Simulation summary

At the GGA-PBEsol level, CoPt2Cu2 (space group R3m, rhombohedral) shows an a-axis length of 2.665 Å, a c-axis length of 31.56 Å, a theoretical density of 14.79 g/cm3, a mean nearest-neighbor separation of 2.572 Å and a minimum atomic pair distance r_min of 2.489 Å.
At the HSE level, a neutral Sn vacancy (site 2 of 2) in Sn2Si6C7Ge (space group Cm) (32-atom cell, from the pure elements) (remark: doubtful: it includes the strain energy of another functional's geometry) shows a ΔE_f of 4.5 eV.